First-principles data

* GaLiSSe in Cc, #9: HSE06 calculated E_gap 3.6 eV
* Zr2NbIn in P4/mmm, (110) surface, 9.9 Å film: LDA (VWN) calculated E_gap 0.0 eV
* B2TeSeS2 in P-1, #2: rVV10 calculated E_gap 1.1 eV
* D03 Fe3Co in Fm-3m: GAM calculated E_gap 0.0 eV
* Sr6Zn5Al in Cmmm, (100) surface, 8.1 Å film: HSE06 calculated E_gap 0.0 eV
* Bi2GaHf6 in P-62m, #189, (10-10) surface, 13.1-Å-thick slab: r²SCAN calculated E_gap 0.0 eV
* Pt2MgSi2 in C2/m, #12: HISS calculated E_gap 0.0 eV
* SnAs in P63/mmc, (10-10) surface, 6.9 Å film: HSE06 calculated E_gap 0.0 eV
* NiScC2, film with its surfaces parallel to the (100) planes, ca. 8 Å thick, outermost nickel exchanged for cobalt: HISS calculated E_gap 0.0 eV
* Cd2Ge2PAs3 in C2, #5: evGW@r2SCAN calculated E_gap 0.7 eV
* Cu5PtSc6 in Cmmm, #65, (010) surface, 13.6-Å-thick slab: HSE06 calculated E_gap 0.0 eV
* AlCsTe2 in I4/mcm, #140, (101) surface, 13.9-Å-thick slab: r²SCAN calculated E_gap 2.6 eV
* SnCdTlKTe4 in I222, #23: optB88-vdW calculated E_gap 1.1 eV
* SnInCu in P42/mmc, #131, (101) surface, 10.9-Å-thick slab: HSE12 calculated E_gap 0.0 eV
* BiCuO2 in C2/m, #12, (010) surface, 3.6-Å-thick slab: PBEsol calculated E_gap 1.7 eV
* HPbOI in C2/m, #12: HISS calculated E_gap 3.3 eV